When Ag$_2$S$_3$Si in Cmc2$_1$ (gap: HSE06, wavelength: 589, thickness: 500) is calculated with r²SCAN with independent particles and HSE06's gap, the spread of the onset of absorption between polarisations is 0.23 eV, the absorption coefficient at 589 nm is 0.00 per μm, the limiting solar efficiency of a film 500 nm thick is 5.0 % and the electronic permittivity by independent particles is 5.94. When orthorhombic GeS is calculated with AFQMC on cohesion (with the RPA's size correction), the cohesive energy by AFQMC is 3.781 eV per atom and the share of the cohesive energy that comes from correlation is 54 %. As measured, it has a cohesive energy of 715 kJ/mol (heats of formation). When Ca$_3$O$_8$V$_2$(31$\bar{1}$) in C2/m is calculated with DFT (r2SCAN), the surface energy is 0.74 J/m². When the (104) surface of LaPdCuGa2 in P4/nmm is calculated with DFT (r2SCAN), the surface energy is 1.20 J/m².